DFT results

With r2SCAN meta-GGA, we obtain for SrNi5P2 (Immm) a plasma frequency of 3.05 eV, a rms Fermi velocity of 2.71 ×10⁵ m/s, a resistivity times mean free path of 16.4 ×10⁻¹⁶ Ω m², a lowest plasma frequency of 2.65 eV, a highest plasma frequency of 3.44 eV and a resistivity times mean free path along best axis of 12.6 ×10⁻¹⁶ Ω m². With r²SCAN+SOC, we obtain for HgAu2Se2 (C2/m) a valence spin splitting of 0.00 meV, a valence spin splitting coefficient α of 0.00 eV Å, a conduction spin splitting of 0.00 meV and a conduction spin splitting coefficient α of 0.00 eV Å. Calculations on Co₂TiScSb₂ (Pmn2₁) with r2SCAN meta-GGA yield a nearest neighbours (Ti–Co) of 2.45 Å, a nearest neighbours (Co–Sb) of 2.51 Å and a nearest neighbours (Sc–Co) of 2.61 Å. Calculations on Ho2Ti2O7 (Fd-3m) with r2SCAN meta-GGA yield a bulk over shear modulus of 1.85, a longitudinal sound speed of 7.17 km/s, a transverse sound speed of 4.02 km/s, a mean sound speed of 4.47 km/s, a Debye temperature of 589 K and a minimum lattice thermal conductivity of 1.7 W/(m K). Calculations on Au₂CuMg (Fm3̄m) with r2SCAN meta-GGA yield a colour CIELAB (L*) of 87, a colour CIELAB (a*) of 7, a colour CIELAB (b*) of 2 and a colour CIELAB (C*) of 7. With r²SCAN+U, we obtain for CrBiCaO₅ (P2₁/c) a quadrupole coupling size (Bi) of 648 MHz, a highest NQR line (Bi) of 107 MHz, a field gradient Vzz (Cr) of 7.33 ×10²¹ V/m², a field gradient's asymmetry (Cr) of 0.65, a quadrupole coupling size (Cr) of 26.6 MHz and a highest NQR line (Cr) of 14.2 MHz. With r2SCAN meta-GGA, we obtain for AuRaO₂ (C2/m) a nearest neighbours (Au–O) of 2.02 Å and a nearest neighbours (Ra–O) of 2.78 Å. Calculations on AgSnO(PO4) (C2/c) with HSE06 hybrid DFT yield a calculated least direct gap of 3.34 eV, a calculated band gap with spin-orbit coupling of 3.14 eV and a calculated least direct gap with spin-orbit coupling of 3.27 eV. With HSE06 hybrid DFT, we obtain for Cr₂KCs₃O₈ (P3̄m1) a calculated band gap of 4.55 eV. Calculations on Y₅Si₂Bi₂ (Cmce) with r²SCAN+rVV10 yield an interband ε2 (3 eV) of 10 and an interband ε2 (5 eV) of 9.7. Calculations on Mg₃Sr₄ (I4/mmm) with r2SCAN meta-GGA yield an interband ε2 (0.5 eV) of 73, an interband ε2 (0.75 eV) of 38, an interband ε2 (1 eV) of 22, an interband ε2 (1.25 eV) of 21, an interband ε2 (1.5 eV) of 12 and an interband ε2 (2 eV) of 7.7. With r2SCAN meta-GGA, we obtain for Al₆Ag₆Y (Immm) a nearest neighbours (Ag–Al) of 2.65 Å, a nearest neighbours (Al–Al) of 2.68 Å, a nearest neighbours (Ag–Ag) of 2.73 Å and a nearest neighbours (Y–Al) of 3.17 Å. Calculations on CH3EuO7S (P41) with r²SCAN+rVV10 yield an energy of formation of -1.68 eV per atom. Calculations on In₃PtPdTi₃ (P6̄) with r2SCAN meta-GGA yield an electrons per atom (filled shells, In 5s) of 1.1, a band centre from the Fermi level (filled shells, In 5s) of -6.13 eV, an electrons per atom (filled shells, In 5p) of 2.4 and a band centre from the Fermi level (filled shells, In 5p) of -3.23 eV. With r2SCAN meta-GGA, we obtain for Al₂PtPd₂IrTi₂ (P4̄m2) an interband ε2 (0.5 eV) of 53, an interband ε2 (0.75 eV) of 44, an interband ε2 (1 eV) of 32, an interband ε2 (1.25 eV) of 22, an interband ε2 (1.5 eV) of 17 and an interband ε2 (2 eV) of 11. Calculations on the 237Np Mössbauer spectrum of CsNiNp2S4 (Cmcm) with r2SCAN meta-GGA yield an isomer shift against NpAl2 (Np) of 21 mm/s. Calculations on Ga₇In₅ (P1) with r2SCAN meta-GGA yield a mean Bader basin volume (In) of 24.8 Å³ and a mean Bader basin volume (Ga) of 20.3 Å³. Calculations on NiBSe₃ (C2/m) with r²SCAN+rVV10 yield a bulk over shear modulus of 1.96, a longitudinal sound speed of 3.81 km/s, a transverse sound speed of 2.10 km/s, a mean sound speed of 2.34 km/s, a Debye temperature of 266 K and a minimum lattice thermal conductivity of 0.65 W/(m K). Calculations on Ag₅CsF₈ (C2/m) with HSE06 hybrid DFT yield a sizes of the largest moments within atomic spheres (Ag) of 0.42 μB and a sizes of the largest moments within atomic spheres (F) of 0.13 μB. With r2SCAN meta-GGA, we obtain for MoB₂O₆ (Ibam) a hole mass (along c) of 1.4 m_e, a hole mass (along b) of 3.4 m_e and a hole mass (along a) of 19 m_e. With r2SCAN meta-GGA, we obtain for CrRu3 (P63/mmc) a states at the Fermi level per eV per atom of its element (Cr 3d) of 0.77 and a states at the Fermi level per eV per atom of its element (Ru 4d) of 0.65. Calculations on TaAmEu₂O₆ (P2₁/c) with r2SCAN meta-GGA yield an electron mass (along b) of 14 m_e, an electron mass (at 11° from a) of 15 m_e and an electron mass (at 11° from the normal to the ab plane) of 22 m_e. With r2SCAN meta-GGA, we obtain for LaMg6In2 (P4/mmm) an energy of formation of -0.24 eV per atom. Calculations on BiAu (Cmcm) with r2SCAN meta-GGA yield a permittivity at 633 nm (ε1) of -14 and a permittivity at 633 nm (ε2) of 22.